| compound | symmetry | case | method | result |
|---|---|---|---|---|
| Ta3AlC | Cmcm | (130) surface | r2SCAN | surface energy 2.32 J/m² |
| (100) KTl₃Cr₂V₂Cl₁₀F₂ surface | #1 | - | r2SCAN | surface energy 0.11 J/m² |
| La8Ti7IrNb8O47F | P1 | - | r2SCANh | net moment 0.00 μB per atom |
| KTi₄As₃O₂ | #123 | - | r2SCAN | density 4.50 g/cm³; energy above competing phases 41 meV/atom; cohesive energy 5.07 eV/atom; states at Fermi level 0.42 per eV per atom |
| Zr₃NbAl₂ | #164 | - | r2SCAN | density 5.92 g/cm³; energy above competing phases 28 meV/atom; cohesive energy 5.49 eV/atom; states at Fermi level 0.71 per eV per atom |
| CsLaS₂ | #166 | - | r2SCAN | volume 32.9 Å³ per atom |
| Al₄SbSiTe₃ | #156 | - | r2SCAN+D4 | net moment 0.00 μB per atom |
| La3AlTiS7 | P63 | (11-20) surface | r2SCAN | adsorption energy of whole CH4 in r2SCAN -0.29 eV |
| Ba₂ZnGaAsO₃ | #129 | - | HSE06+D3 | net moment 0.00 μB per atom |
| (0001) Cd₃(OH)BrCl₄ surface | #166 | - | r2SCAN+D3 | semilocal ionisation energy 8.31 eV; semilocal electron affinity 6.85 eV |
| Ca₂CuH₅ | #40 | - | r2SCAN+rVV10 | energy of formation -0.53 eV per atom |
| (0001) CuAl₂Hf₂N₅ surface | #166 | - | r2SCAN | surface energy 2.23 J/m² |
| Co₃In₆Te | #139 | - | r2SCAN | bulk modulus 65 GPa |
| (001) Ba₂HfTe₄ surface | #55 | - | r2SCAN+rVV10 | surface energy 0.40 J/m² |
| (202̄5) Eu₂Pd₆Si surface | #166 | - | r2SCAN | surface energy 1.36 J/m² |
| Mg₄Mo₂O₉ | #165 | nonmagnetic calculation | r2SCAN+U | energy of formation -2.50 eV per atom |